DFT results

| formula | symmetry | case | theory | remark | result |
|---|---|---|---|---|---|
| Zn3Li2K2S5 | I-4, #82 | - | r²SCAN | - | theoretical band-gap energy 3.11 eV |
| Zr5Sc2GeSe14 | P1, #1 | - | r²SCAN | - | E_f -1.51 eV per atom |
| Y2Se3 | C2/m, #12 | - | r2SCAN+rVV10 | - | E_f -2.19 eV per atom |
| Ba4As2Br | R-3m, #166 | - | r2SCAN+rVV10 | - | ρ_calc 4.16 g/cm³; E_hull (compound itself excluded from the hull) 44 meV/atom; E_coh per atom 3.90 eV per atom; D(E_F) 0.23 per eV per atom |
| Ba6Ta5O18 | R-3m | - | r²SCAN | - | volume 14.3 Å³/atom |
| Nb2La3N6 | I4/mmm, #139 | - | r²SCAN | - | ρ_calc 6.81 g/cm³; E_hull (compound itself excluded from the hull) -213 meV/atom; E_coh per atom 6.41 eV per atom; D(E_F) 0.17 per eV per atom |
| Ba6Mo5O24As | P-1, #2 | - | r2SCAN+U | the magnetic order is undecided | magnetization M 0.03 μB/atom |
| Nb3Ge | P42/n, #86 | (110) surface plane | r²SCAN | - | E_vac − E_F 3.69 eV |
| GaNi3Si5 | Imm2, #44 | (101) surface plane, sites: 2 | the study of adsorption in the RPA (on RPBE's orbitals and structures) | - | RPA site-preference energy of CO (top minus best other site) -0.06 eV |
| Ta3Sc2KN6 | P-6m2, #187 | - | r²SCAN | the magnetic order is undecided | magnetization M 0.09 μB/atom |
| GaNi4Ge | Pmn21, #31 | - | r²SCAN | - | E_f -0.30 eV per atom |
| Cd2Zn | P-3m1 | (10-10) surface | r2SCAN+rVV10 | - | γ_surf 0.67 J/m² |
| Ir2AlGaTe8 | P2/m, #10 | - | r2SCAN+D4 | - | sliding energy barrier 10.44 meV/Å^2; sliding energy barrier (higher value if there are two interlayer gaps) 10.44 meV/Å^2 |
| CrCuO4 | Cmcm, #63 | - | HSE | - | theoretical minimum direct energy gap 3.09 eV |
| CrSiF6 | P-1, #2 | - | r2SCAN+U+rVV10 | - | volume 11.3 Å³/atom |
| ZnBe3Te4 | I-42m | - | r²SCAN | - | ρ_calc 5.21 g/cm³; E_hull (compound itself excluded from the hull) 10 meV/atom; E_coh per atom 3.22 eV per atom |
| GaY3S2 | Immm, #71 | (001) surface plane | r²SCAN | - | E_vac − E_F 3.27 eV |
| HfRh6Ga5 | Cmmm | - | r²SCAN | - | magnetization M 0.00 μB/atom |
| quartz-type BPO4 | P3121, #152 | (10-10) surface plane | r²SCAN | - | γ_surf 1.07 J/m² |
| ReNbB2 | Amm2, #38 | - | r²SCAN | - | magnetization M 0.00 μB/atom |
| Hf7Se12S2 | P-3, #147 | - | r2SCAN+rVV10 | - | volume 24.5 Å³/atom |
| Sn5Zn12Si7N24 | P1, #1 | - | r2SCAN+rVV10 | - | ρ_calc 5.78 g/cm³; E_hull (compound itself excluded from the hull) 22 meV/atom; E_coh per atom 4.52 eV per atom |
| ZnPtGe | F-43m, #216 | (111) surface plane | r2SCAN+rVV10 | - | γ_surf 1.13 J/m² |
| GaZnLiSi3S3 | Pmc21, #26 | - | r2SCAN+rVV10 | - | rigidity modulus 34 GPa; modulus of elasticity 88 GPa |